Computed values

LAK ΔSCF on r2SCAN geometries predicts that an O atom (neighbours Ga at 1.84 Å (which has 4 O), Ga at 1.86 Å (5 O), Ga at 1.93 Å (4 O); 2.46 Å from the defect) at an O vacancy with two H 3.9 and 4.1 Å away (charge 0; as two H on metals; the missing O was bonded to 3 Ga; the metals nearest to the vacant site are Ga at 2.1 Å, Ga at 2.1 Å, Ga at 2.8 Å, Ga at 2.9 Å and Ga at 2.9 Å) in amorphous indium-gallium oxide (1:5 In:Ga) (remark: not checked against measurements; a learned potential made the glass; includes a lasting rearrangement of the glass) has a core-level O 1s binding-energy shift (relative to its element's mean in the defect-free film) of -0.30 eV.
r2SCAN ΔSCF predicts that an O atom (neighbours In at 2.16 Å (which has 5 O), In at 2.18 Å (5 O), Zn at 2.22 Å (5 O), In at 2.29 Å (6 O); 2.15 Å from the defect) at an O vacancy (charge +2; the missing O was bonded to 2 In and 1 Zn; nearest metals Zn at 1.7 Å, In at 2.5 Å, In at 2.6 Å, In at 3.4 Å and In at 3.5 Å) in a-In–Ga–Zn–O with cation ratio In:Ga:Zn = 10:1:1 (remark: not checked against measurements; a learned potential made the glass; without the cell's charged background, about 0.2 eV higher per unit of positive charge) has a core-level O 1s binding-energy shift (relative to its element's mean in the defect-free film) of 0.46 eV.